Formula  Space group  Functional  Remark  Result
monoclinic Cu2S3Si  No. 9  r²SCAN  signs depend on the cell's orientation  Pockels coefficient (r21) 1.82 pm/V; Pockels coefficient (r62) 1.78 pm/V; Pockels coefficient (r42) -1.74 pm/V; Pockels coefficient (r11) -1.52 pm/V; Pockels coefficient (r23) -1.30 pm/V; Pockels coefficient (r31) 0.98 pm/V
Bi7O18Ta3  No. 1  r²SCAN  signs depend on the cell's orientation  Pockels coefficient (r33) 3.73 pm/V; Pockels coefficient (r42) 3.39 pm/V; Pockels coefficient (r12) 3.27 pm/V; Pockels coefficient (r11) 2.97 pm/V; Pockels coefficient (r62) -1.87 pm/V; Pockels coefficient (r61) 1.60 pm/V
BeHgTe2  No. 8  r2SCAN and r2SCAN+rVV10  signs depend on the cell's orientation  Pockels coefficient (r53) 3.30 pm/V; Pockels coefficient (r33) -3.06 pm/V; Pockels coefficient (r51) -3.04 pm/V; Pockels coefficient (r13) -1.63 pm/V
AlPSe3S  P1  r2SCAN and r2SCAN+rVV10  signs depend on the cell's orientation  Pockels coefficient (r61) -0.57 pm/V; Pockels coefficient (r43) 0.51 pm/V; Pockels coefficient (r62) 0.50 pm/V; Pockels coefficient (r21) 0.23 pm/V; Pockels coefficient (r32) 0.22 pm/V; Pockels coefficient (r33) 0.01 pm/V
Na2HPO3·5H2O  No. 31  r2SCAN and r2SCAN+rVV10  signs depend on the cell's orientation  Pockels coefficient (r23) 0.47 pm/V; Pockels coefficient (r13) -0.40 pm/V; Pockels coefficient (r51) -0.36 pm/V; Pockels coefficient (r42) 0.29 pm/V; Pockels coefficient (r33) 0.03 pm/V
InO8P2Y  No. 119  r²SCAN  signs depend on the cell's orientation  Pockels coefficient (r51) -0.39 pm/V; Pockels coefficient (r13) 0.15 pm/V
BF6InSr  No. 1  r2SCAN and r2SCAN+rVV10  signs depend on the cell's orientation  Pockels coefficient (r43) 0.42 pm/V; Pockels coefficient (r52) -0.31 pm/V; Pockels coefficient (r21) -0.31 pm/V; Pockels coefficient (r42) 0.20 pm/V; Pockels coefficient (r53) 0.19 pm/V; Pockels coefficient (r63) -0.16 pm/V
defect chalcopyrite Al2HgS4  -  r²SCAN  signs depend on the cell's orientation  Pockels coefficient (r41) -4.47 pm/V; Pockels coefficient (r63) -4.46 pm/V; Pockels coefficient (r51) 1.20 pm/V; Pockels coefficient (r13) 0.76 pm/V
P-copper tungsten sulfide  -  r2SCAN and r2SCAN+rVV10  signs depend on the cell's orientation  Pockels coefficient (r41) -1.23 pm/V; Pockels coefficient (r63) -0.62 pm/V
CaF12Sb2  No. 5  r2SCAN and r2SCAN+rVV10  signs depend on the cell's orientation  Pockels coefficient (r61) -0.67 pm/V; Pockels coefficient (r22) 0.59 pm/V; Pockels coefficient (r12) -0.56 pm/V; Pockels coefficient (r41) 0.11 pm/V; Pockels coefficient (r52) -0.10 pm/V; Pockels coefficient (r32) -0.07 pm/V
Ag2S2Se2SiSr  No. 5  r²SCAN  signs depend on the cell's orientation  Pockels coefficient (r43) -2.72 pm/V; Pockels coefficient (r32) -2.45 pm/V; Pockels coefficient (r12) 2.04 pm/V; Pockels coefficient (r61) 2.03 pm/V; Pockels coefficient (r41) 0.80 pm/V; Pockels coefficient (r63) -0.76 pm/V
In2Na2S6Si  No. 9  r²SCAN  signs depend on the cell's orientation  Pockels coefficient (r42) -0.79 pm/V; Pockels coefficient (r13) -0.78 pm/V; Pockels coefficient (r62) -0.08 pm/V; Pockels coefficient (r21) 0.03 pm/V
N11Pr3Si6  No. 100  r²SCAN  signs depend on the cell's orientation  Pockels coefficient (r13) -1.97 pm/V; Pockels coefficient (r33) -0.97 pm/V; Pockels coefficient (r51) -0.68 pm/V
AsBaCaMgSb  No. 36  r2SCAN and r2SCAN+rVV10  signs depend on the cell's orientation  Pockels coefficient (r33) 2.24 pm/V; Pockels coefficient (r51) 0.98 pm/V; Pockels coefficient (r13) 0.72 pm/V; Pockels coefficient (r42) -0.41 pm/V; Pockels coefficient (r23) -0.21 pm/V
AuBaSbSr  No. 216  r2SCAN and r2SCAN+rVV10  signs depend on the cell's orientation  Pockels coefficient (r41) 1.60 pm/V
Ba(AsF6)2 (barium hexafluoroarsenate)  No. 1  r2SCAN and r2SCAN+rVV10  signs depend on the cell's orientation  Pockels coefficient (r63) 0.17 pm/V; Pockels coefficient (r43) -0.10 pm/V; Pockels coefficient (r13) -0.08 pm/V; Pockels coefficient (r23) 0.07 pm/V; Pockels coefficient (r21) -0.05 pm/V; Pockels coefficient (r31) -0.05 pm/V
Ba3N8O8Si8Sr  No. 1  r²SCAN  signs depend on the cell's orientation  Pockels coefficient (r23) -0.16 pm/V; Pockels coefficient (r11) 0.15 pm/V; Pockels coefficient (r42) -0.12 pm/V; Pockels coefficient (r22) 0.09 pm/V; Pockels coefficient (r63) -0.08 pm/V; Pockels coefficient (r52) 0.06 pm/V
HfO8Si2Zr  No. 119  r²SCAN  signs depend on the cell's orientation  Pockels coefficient (r51) 0.16 pm/V; Pockels coefficient (r13) -0.05 pm/V
SSeZr  No. 156  r2SCAN and r2SCAN+rVV10  signs depend on the cell's orientation  Pockels coefficient (r51) -4.47 pm/V; Pockels coefficient (r22) -3.07 pm/V; Pockels coefficient (r33) 1.62 pm/V; Pockels coefficient (r13) 0.23 pm/V
Ag2GePbS4  No. 40  r²SCAN  signs depend on the cell's orientation  Pockels coefficient (r51) 15.8 pm/V; Pockels coefficient (r33) 10.2 pm/V; Pockels coefficient (r13) 5.33 pm/V; Pockels coefficient (r23) 2.47 pm/V; Pockels coefficient (r42) -2.05 pm/V
AgInTe4Zn2  No. 121  r2SCAN and r2SCAN+rVV10  signs depend on the cell's orientation  Pockels coefficient (r63) -5.33 pm/V; Pockels coefficient (r41) -5.30 pm/V
BaCa(BO3)F (BCBF)  No. 8  r²SCAN  signs depend on the cell's orientation  Pockels coefficient (r42) 0.38 pm/V; Pockels coefficient (r21) -0.30 pm/V; Pockels coefficient (r53) 0.15 pm/V; Pockels coefficient (r11) -0.11 pm/V
C2H2O4Pb  P212121  r2SCAN and r2SCAN+rVV10  signs depend on the cell's orientation  Pockels coefficient (r63) 1.26 pm/V; Pockels coefficient (r52) 0.43 pm/V; Pockels coefficient (r41) -0.31 pm/V
Ca2O6SbY  No. 7  r²SCAN  signs depend on the cell's orientation  Pockels coefficient (r23) -3.24 pm/V; Pockels coefficient (r11) -1.91 pm/V; Pockels coefficient (r13) 1.54 pm/V; Pockels coefficient (r21) 1.39 pm/V; Pockels coefficient (r42) -1.13 pm/V; Pockels coefficient (r31) 0.95 pm/V